First-principles data

compound  space group  case  method  remark  result
B2 CoSi  -  uniaxial strain ∥ [001]: +0.5%  HSE06  -  computed electronic band gap 0.00 eV
monoclinic Pt<sub>2</sub>AgAu  P2/m, monoclinic  biaxial ε<sub>∥</sub> = -1%, (001) plane  SOGGA  without LO-TO splitting  highest phonon wavenumber at q = 0 (without LO–TO splitting) 218 1/cm
ReRuRhGe  F-43m  -  r2SCAN  without LO-TO splitting  highest phonon wavenumber at q = 0 (without LO–TO splitting) 151 1/cm
hexagonal WPt<sub>5</sub>  P-62m, hexagonal  P = 4.5 GPa  HSE06  -  volume per atom 14.9 Å^3/atom
CaPdAg4  F-43m  -  SevenNet-l3i5 (machine-learned potential)  -  E<sub>f</sub> -0.20 eV per atom
monoclinic SO<sub>3</sub>  P2<sub>1</sub>/c, monoclinic  biaxial ε<sub>∥</sub> = +2.25%, (001) plane  HSE06+D3(BJ)  -  wavenumber of the lowest-lying optical phonon at the Brillouin zone centre (negative if imaginary) 39.72 1/cm
C15 NbCr2  Fd-3m  +0.5% biaxial strain in the (001) plane  HISS  without LO-TO splitting  highest phonon wavenumber at q = 0 (without LO–TO splitting) 423 1/cm
Mg2Ga3  R-3m  -  HSE06  -  computed electronic band gap 0.00 eV